First-principles data

compound  space group  method  width of hyperbolic range [eV]  mean interband ε2 from 800 to 2500 nm
ScZnGaSn  Pmmm  DFT (r2SCAN)  0.00  33
MoNi9In2  P4/mmm  DFT (r2SCAN)  0.00  69
Ta$_4$Mo  I4/m  DFT (r2SCAN)  0.00  38
Sr$_4$RhGa$_3$  Pmm2  DFT (r2SCAN)  0.00  26
Sr$_2$Pt$_2$Cu  Immm  DFT (r2SCAN)  0.00  20
La$_2$Ag$_3$Al  Cm  DFT (r2SCAN)  0.00  48
Sc$_2$Au$_6$Zn  P4$_2$/mnm  DFT (r2SCAN)  0.00  54
CaPd$_2$Sn  Pmmn  DFT (r2SCAN)  0.31  23